Relaxed structures from a DFT study of Pd at the Σ13 (510)[001] symmetric tilt grain boundary in fcc Cu

They can include metastable forms and reference structures, such as a clean host or a free molecule. Learned potentials proposed many of the starting structures, and made any amorphous part.

A slab (Cu203Pd), relaxed in r2SCAN with the first 36 atoms held:
204
Lattice="10.727 0 0 0 9.1162 0 0 0 36.42" pbc="T T F"
Cu 0.897 6.409 17.013
Cu 4.473 6.409 17.013
Cu 8.048 6.409 17.013
Cu 2.685 8.138 17.146
Cu 6.261 8.138 17.146
Cu 9.836 8.138 17.146
Cu 0.897 0.931 17.391
Cu 4.473 0.931 17.391
Cu 8.048 0.931 17.391
Cu 2.685 2.721 17.74
Cu 6.261 2.721 17.74
Cu 9.836 2.721 17.74
Cu 2.685 0.624 18.911
Cu 6.261 0.624 18.911
Cu 9.836 0.624 18.911
Cu 0.897 4.307 18.859
Cu 4.473 4.307 18.859
Cu 8.048 4.307 18.859
Cu 2.685 6.146 18.915
Cu 6.261 6.146 18.915
Cu 9.836 6.146 18.915
Cu 0.897 7.982 18.912
Cu 4.473 7.982 18.912
Cu 8.048 7.982 18.912
Cu 2.685 2.747 20.052
Cu 6.261 2.747 20.052
Cu 9.836 2.747 20.052
Cu 0.897 0.942 20.418
Cu 4.473 0.942 20.418
Cu 8.048 0.942 20.418
Cu 2.685 8.139 20.676
Cu 6.261 8.139 20.676
Cu 9.836 8.139 20.676
Cu 0.897 6.412 20.809
Cu 4.473 6.412 20.809
Cu 8.048 6.412 20.809
Cu 0.884 8.695 6.457
Cu 4.496 8.696 6.456
Cu 8.053 8.666 6.464
Cu 2.689 1.284 6.769
Cu 6.284 1.261 6.776
Cu 9.822 1.26 6.777
Cu 0.881 2.981 7.08
Cu 4.498 2.98 7.079
Cu 8.054 2.99 7.094
Cu 2.69 4.673 7.355
Cu 6.284 4.727 7.406
Cu 9.824 4.728 7.407
Cu 0.859 6.486 7.654
Cu 4.522 6.486 7.652
Cu 8.053 6.483 7.703
Cu 6.272 8.214 8.049
Cu 9.834 8.213 8.049
Cu 2.689 8.252 8.009
Cu 0.897 0.911 8.468
Cu 4.483 0.911 8.467
Cu 8.054 0.896 8.475
Cu 2.69 2.665 8.808
Cu 6.278 2.658 8.811
Cu 9.83 2.658 8.811
Cu 0.872 4.386 9.113
Cu 4.51 4.386 9.111
Cu 8.054 4.416 9.132
Pd 2.692 6.153 9.435
Cu 6.265 6.153 9.461
Cu 9.844 6.152 9.462
Cu 0.875 7.928 9.832
Cu 4.507 7.928 9.832
Cu 8.055 7.896 9.835
Cu 2.691 0.542 10.202
Cu 6.275 0.544 10.21
Cu 9.835 0.544 10.21
Cu 0.899 2.298 10.568
Cu 4.483 2.297 10.567
Cu 8.055 2.304 10.573
Cu 2.693 4.019 10.924
Cu 6.273 4.044 10.909
Cu 9.838 4.044 10.91
Cu 8.055 5.785 11.234
Cu 0.882 5.78 11.253
Cu 4.502 5.781 11.253
Cu 6.273 7.537 11.581
Cu 9.836 7.537 11.581
Cu 2.691 7.558 11.603
Cu 0.898 0.189 11.957
Cu 4.483 0.188 11.957
Cu 8.054 0.186 11.958
Cu 2.69 1.94 12.332
Cu 6.267 1.948 12.334
Cu 9.839 1.948 12.334
Cu 0.899 3.697 12.684
Cu 4.48 3.697 12.685
Cu 8.053 3.701 12.684
Cu 2.689 5.445 12.998
Cu 6.269 5.442 13.007
Cu 9.836 5.442 13.007
Cu 0.898 7.179 13.336
Cu 4.479 7.179 13.336
Cu 8.052 7.179 13.334
Cu 2.688 8.925 13.694
Cu 6.264 8.922 13.688
Cu 9.839 8.923 13.689
Cu 0.899 1.591 14.068
Cu 4.477 1.591 14.068
Cu 8.052 1.592 14.067
Cu 2.688 3.384 14.444
Cu 6.264 3.384 14.449
Cu 9.839 3.384 14.449
Cu 0.9 5.127 14.797
Cu 4.475 5.126 14.797
Cu 8.051 5.126 14.801
Cu 2.687 6.802 15.11
Cu 6.262 6.802 15.113
Cu 9.838 6.802 15.113
Cu 0.898 8.53 15.429
Cu 4.475 8.53 15.429
Cu 8.05 8.53 15.427
Cu 2.686 1.222 15.746
Cu 6.262 1.22 15.746
Cu 9.837 1.22 15.746
Cu 0.899 3.087 16.152
Cu 4.473 3.087 16.152
Cu 8.049 3.086 16.153
Cu 2.685 4.819 16.664
Cu 6.26 4.819 16.666
Cu 9.837 4.819 16.665
Cu 2.685 4.826 21.162
Cu 6.26 4.825 21.164
Cu 9.835 4.826 21.163
Cu 0.897 3.093 21.657
Cu 4.474 3.093 21.657
Cu 8.049 3.093 21.658
Cu 2.685 1.237 22.054
Cu 6.261 1.238 22.055
Cu 9.836 1.237 22.054
Cu 0.898 8.541 22.383
Cu 4.473 8.541 22.383
Cu 8.049 8.541 22.383
Cu 2.685 6.807 22.714
Cu 6.26 6.807 22.714
Cu 9.836 6.807 22.714
Cu 0.897 5.13 23.021
Cu 4.472 5.13 23.021
Cu 8.048 5.13 23.021
Cu 2.686 3.392 23.363
Cu 6.261 3.392 23.365
Cu 9.837 3.392 23.364
Cu 0.898 1.601 23.741
Cu 4.473 1.601 23.741
Cu 8.05 1.601 23.741
Cu 2.687 8.937 24.112
Cu 6.262 8.937 24.112
Cu 9.838 8.937 24.113
Cu 0.899 7.186 24.48
Cu 4.475 7.186 24.48
Cu 8.051 7.186 24.48
Cu 2.687 5.441 24.822
Cu 6.263 5.441 24.822
Cu 9.839 5.441 24.822
Cu 0.9 3.707 25.139
Cu 4.476 3.707 25.139
Cu 8.052 3.707 25.139
Cu 2.688 1.966 25.476
Cu 6.264 1.966 25.476
Cu 9.84 1.966 25.476
Cu 0.9 0.204 25.845
Cu 4.476 0.204 25.845
Cu 8.051 0.204 25.845
Cu 2.689 7.544 26.219
Cu 6.264 7.544 26.219
Cu 9.84 7.545 26.219
Cu 0.901 5.791 26.583
Cu 4.476 5.791 26.583
Cu 8.052 5.791 26.582
Cu 2.688 4.057 26.928
Cu 6.263 4.057 26.928
Cu 9.84 4.057 26.928
Cu 0.901 2.325 27.253
Cu 4.476 2.325 27.253
Cu 8.052 2.325 27.253
Cu 2.688 0.57 27.579
Cu 6.263 0.57 27.579
Cu 9.839 0.57 27.579
Cu 0.9 7.915 27.934
Cu 4.475 7.915 27.934
Cu 8.051 7.915 27.934
Cu 2.687 6.099 28.363
Cu 6.262 6.1 28.363
Cu 9.838 6.099 28.363
Cu 0.899 4.376 28.7
Cu 4.475 4.376 28.7
Cu 8.051 4.376 28.7
Cu 2.688 2.634 28.97
Cu 6.263 2.634 28.969
Cu 9.839 2.634 28.969
Cu 0.9 0.898 29.287
Cu 4.475 0.898 29.287
Cu 8.051 0.897 29.286
Cu 2.688 8.278 29.613
Cu 6.263 8.278 29.613
Cu 9.839 8.278 29.613
Cu 0.899 6.571 29.937
Cu 4.475 6.571 29.937
Cu 8.051 6.572 29.937

A slab (Cu203Pd), relaxed in r2SCAN with the first 36 atoms held:
204
Lattice="10.727 0 0 0 9.1162 0 0 0 36.42" pbc="T T F"
Cu 0.897 6.409 17.013
Cu 4.473 6.409 17.013
Cu 8.048 6.409 17.013
Cu 2.685 8.138 17.146
Cu 6.261 8.138 17.146
Cu 9.836 8.138 17.146
Cu 0.897 0.931 17.391
Cu 4.473 0.931 17.391
Cu 8.048 0.931 17.391
Cu 2.685 2.721 17.74
Cu 6.261 2.721 17.74
Cu 9.836 2.721 17.74
Cu 2.685 0.624 18.911
Cu 6.261 0.624 18.911
Cu 9.836 0.624 18.911
Cu 0.897 4.307 18.859
Cu 4.473 4.307 18.859
Cu 8.048 4.307 18.859
Cu 2.685 6.146 18.915
Cu 6.261 6.146 18.915
Cu 9.836 6.146 18.915
Cu 0.897 7.982 18.912
Cu 4.473 7.982 18.912
Cu 8.048 7.982 18.912
Cu 2.685 2.747 20.052
Cu 6.261 2.747 20.052
Cu 9.836 2.747 20.052
Cu 0.897 0.942 20.418
Cu 4.473 0.942 20.418
Cu 8.048 0.942 20.418
Cu 2.685 8.139 20.676
Cu 6.261 8.139 20.676
Cu 9.836 8.139 20.676
Cu 0.897 6.412 20.809
Cu 4.473 6.412 20.809
Cu 8.048 6.412 20.809
Cu 0.903 8.666 6.492
Cu 4.479 8.666 6.492
Cu 8.055 8.666 6.492
Cu 2.691 1.252 6.802
Cu 6.267 1.252 6.802
Cu 9.842 1.252 6.802
Cu 0.903 2.986 7.117
Cu 4.479 2.986 7.117
Cu 8.055 2.986 7.117
Cu 2.691 4.727 7.434
Cu 6.267 4.727 7.434
Cu 9.843 4.727 7.434
Cu 0.903 6.475 7.719
Cu 4.479 6.476 7.719
Cu 8.055 6.475 7.719
Cu 2.691 8.203 8.069
Cu 6.266 8.203 8.069
Cu 9.842 8.203 8.069
Cu 0.903 0.898 8.49
Cu 4.479 0.898 8.49
Cu 8.055 0.898 8.49
Cu 2.691 2.66 8.826
Cu 6.267 2.66 8.826
Cu 9.843 2.66 8.826
Cu 0.904 4.412 9.142
Cu 4.48 4.412 9.143
Cu 8.055 4.412 9.143
Cu 2.692 6.149 9.478
Cu 6.268 6.149 9.478
Cu 9.843 6.149 9.478
Cu 0.904 7.895 9.844
Cu 4.48 7.896 9.844
Cu 8.055 7.895 9.844
Cu 2.692 0.538 10.219
Cu 6.268 0.538 10.219
Cu 9.843 0.538 10.219
Cu 0.904 2.303 10.578
Cu 4.479 2.303 10.578
Cu 8.055 2.303 10.578
Cu 2.692 4.047 10.917
Cu 6.268 4.047 10.917
Cu 9.844 4.047 10.917
Cu 0.904 5.784 11.244
Cu 4.479 5.784 11.244
Cu 8.055 5.784 11.244
Cu 2.691 7.534 11.586
Cu 6.267 7.534 11.586
Cu 9.842 7.534 11.586
Cu 0.902 0.184 11.959
Cu 4.478 0.185 11.96
Cu 8.053 0.185 11.96
Cu 2.69 1.947 12.336
Cu 6.265 1.947 12.336
Cu 9.841 1.947 12.336
Cu 0.901 3.702 12.687
Cu 4.477 3.702 12.687
Cu 8.053 3.702 12.687
Cu 2.689 5.443 13.009
Cu 6.265 5.443 13.01
Cu 9.84 5.443 13.009
Cu 0.901 7.178 13.335
Cu 4.476 7.178 13.335
Cu 8.052 7.178 13.335
Cu 2.688 8.922 13.689
Cu 6.263 8.922 13.689
Cu 9.839 8.922 13.689
Cu 0.9 1.591 14.067
Cu 4.475 1.591 14.068
Cu 8.051 1.591 14.068
Cu 2.688 3.384 14.449
Cu 6.263 3.384 14.449
Cu 9.839 3.384 14.449
Cu 0.899 5.127 14.801
Cu 4.475 5.127 14.801
Cu 8.051 5.127 14.801
Cu 2.687 6.802 15.113
Cu 6.262 6.802 15.113
Cu 9.838 6.802 15.113
Cu 0.899 8.53 15.428
Cu 4.474 8.531 15.427
Cu 8.05 8.531 15.427
Cu 2.686 1.22 15.747
Cu 6.262 1.22 15.746
Cu 9.837 1.22 15.746
Cu 0.898 3.086 16.153
Cu 4.474 3.086 16.153
Cu 8.049 3.086 16.152
Cu 2.684 4.819 16.668
Cu 6.26 4.819 16.667
Cu 9.836 4.819 16.668
Cu 2.684 4.826 21.163
Cu 6.26 4.825 21.166
Cu 9.836 4.826 21.163
Cu 0.898 3.093 21.657
Cu 4.473 3.093 21.658
Cu 8.05 3.094 21.658
Cu 2.685 1.238 22.053
Cu 6.261 1.239 22.054
Cu 9.837 1.238 22.053
Cu 0.898 8.541 22.384
Cu 4.473 8.541 22.382
Cu 8.049 8.541 22.382
Cu 2.684 6.806 22.713
Cu 6.261 6.807 22.712
Cu 9.837 6.807 22.713
Cu 0.897 5.13 23.021
Cu 4.471 5.131 23.021
Cu 8.05 5.131 23.021
Cu 2.685 3.393 23.363
Cu 6.262 3.393 23.364
Cu 9.839 3.393 23.364
Cu 0.898 1.601 23.742
Cu 4.474 1.602 23.74
Cu 8.05 1.602 23.74
Cu 2.687 8.938 24.109
Cu 6.263 8.938 24.11
Cu 9.839 8.939 24.109
Cu 0.899 7.186 24.481
Cu 4.475 7.186 24.477
Cu 8.052 7.186 24.477
Cu 2.688 5.442 24.823
Cu 6.264 5.442 24.82
Cu 9.84 5.441 24.823
Cu 0.901 3.707 25.139
Cu 4.475 3.708 25.137
Cu 8.053 3.708 25.137
Cu 2.688 1.967 25.474
Cu 6.264 1.967 25.474
Cu 9.841 1.967 25.475
Cu 0.9 0.202 25.85
Cu 4.475 0.204 25.843
Cu 8.052 0.204 25.843
Cu 2.688 7.548 26.213
Cu 6.264 7.545 26.214
Cu 9.841 7.547 26.213
Cu 0.9 5.791 26.581
Cu 4.475 5.794 26.58
Cu 8.052 5.794 26.58
Cu 2.686 4.057 26.927
Cu 6.264 4.06 26.922
Cu 9.841 4.057 26.927
Cu 4.476 2.327 27.248
Cu 8.052 2.327 27.248
Cu 0.9 2.327 27.255
Cu 2.688 0.569 27.576
Cu 6.263 0.571 27.574
Cu 9.839 0.569 27.576
Cu 0.9 7.908 27.943
Cu 4.479 7.915 27.93
Cu 8.046 7.915 27.93
Cu 2.689 6.108 28.345
Cu 9.835 6.109 28.343
Cu 6.262 6.097 28.363
Cu 0.9 4.37 28.702
Cu 4.473 4.376 28.693
Cu 8.053 4.376 28.693
Cu 2.691 2.628 28.966
Cu 6.263 2.638 28.963
Cu 9.836 2.628 28.967
Cu 0.9 0.894 29.284
Cu 4.481 0.899 29.281
Cu 8.045 0.899 29.28
Cu 2.709 8.295 29.616
Cu 6.263 8.273 29.61
Cu 9.816 8.296 29.615
Cu 4.471 6.567 29.934
Cu 8.055 6.567 29.934
Pd 0.898 6.553 30.101
